Calculations on Ta3WSi4C8 in I-4m2 with DFT-PBEsol yield a crystal density of 8.007 g/cm³, a mean nearest-neighbor separation of 1.956 Å, a lattice constant a of 6.389 Å, a lattice parameter c of 9.501 Å and a ⟨d⟩ from the W site to its 4 NNs of 2.022 Å.
With DFT-PBE, we obtain for HfZr₃Si₃Ge in Pm a crystal density of 7.061 g/cm³, a mean nearest-neighbor separation of 2.627 Å, a lattice constant a of 5.330 Å, a length of lattice vector b of 3.827 Å, a lattice parameter c of 7.022 Å and a conventional unit cell angle β of 90.03 degrees.
Calculations on GaC₂N in Pmm2 with DFT-PBEsol yield a crystal density of 5.385 g/cm³, a mean nearest-neighbor separation of 1.673 Å, a lattice constant a of 2.705 Å, a length of lattice vector b of 2.813 Å, a lattice parameter c of 4.367 Å and a ⟨d⟩ from the Ga site to its 4 NNs of 1.924 Å.
Calculations on PtCuGa₆ in P6̄m2 with DFT-PBEsol yield a crystal density of 8.425 g/cm³, a mean nearest-neighbor separation of 2.574 Å, a lattice constant a of 4.355 Å, a lattice parameter c of 8.122 Å and a ⟨d⟩ from the Pt site to its 11 NNs of 2.759 Å.
Calculations on TiGe in P6₃/mmc with DFT-r2SCAN yield a crystal density of 4.677 g/cm³, a mean nearest-neighbor separation of 2.519 Å, a lattice constant a of 4.428 Å, a lattice parameter c of 5.038 Å and a ⟨d⟩ from the Ti site to its 4 NNs of 2.538 Å. As measured, TiGe (orthorhombic, Pmm2) has a density of 5.86 g/cm³.
With DFT-PBE, we obtain for ScZn3 in P63/mmc a crystal density of 6.014 g/cm³, a mean nearest-neighbor separation of 2.761 Å, a lattice constant a of 5.912 Å, a lattice parameter c of 4.398 Å and a ⟨d⟩ from the Sc site to its 12 NNs of 2.894 Å.
With DFT-PBEsol, we obtain for GeHfO₄ in P2₁/m a crystal density of 4.929 g/cm³, a mean nearest-neighbor separation of 1.829 Å, a lattice constant a of 6.122 Å, a length of lattice vector b of 3.893 Å, a lattice parameter c of 8.908 Å and a conventional unit cell angle β of 90.10 degrees.
Calculations on Cu6CSe in P-6m2 with DFT-PBEsol yield a crystal density of 7.936 g/cm³, a mean nearest-neighbor separation of 2.157 Å, a lattice constant a of 3.990 Å, a lattice parameter c of 7.167 Å and an average distance from the Cu site to the atoms in its nearest-neighbour shell of 2.359 Å.